First-principles data

RPBE//r2SCAN+rVV10 run on a-SiO2 surface, OH coverage 4.1 nm⁻², etch step (*O)3Si(OH) + H2O(g) + H2O(g) → (*O)2Si(OH)2 + *OH + H2O(g) (H2O breaking the Si-O back bond, with a second H2O as the proton's relay), initial Si site coordination: 4 O at 1.59/1.61/1.64/1.65 Å, A_cell = 1.45 nm² (remark: not checked against measurements; one patch of a glass that a learned potential made; one site of one small amorphous model; the surface is metastable, as it has a lower form) finished: joint adsorption energy of both molecules prior to reaction, with negative values for bound states = -0.79 eV, reaction energy ΔE = E(separated products) − E(separated reactants) = -0.84 eV, minimum ΔE_rxn over the sites sampled (separated reactants → separated products) = -1.05 eV, reaction energy with products still adsorbed, relative to the separated reactants = -1.09 eV
HSE06-D3(BJ)//r2SCAN+rVV10 run on Si(100)-(2×1), with one H on each dimer atom, etch step (*Si)2(*SiH)SiH + HF(g) + NH3(g) → (*Si)2(*SiH)SiF + H2(g) + NH3(g) (HF replacing H, with NH3 as the proton's relay), 1.18 nm² cell (remark: not checked against measurements) finished: joint adsorption energy of both molecules prior to reaction, with negative values for bound states = -0.87 eV, reaction energy ΔE = E(separated products) − E(separated reactants) = -0.85 eV, reaction energy with products still adsorbed, relative to the separated reactants = -1.24 eV, desorption energy (E_des) of both product molecules = 0.40 eV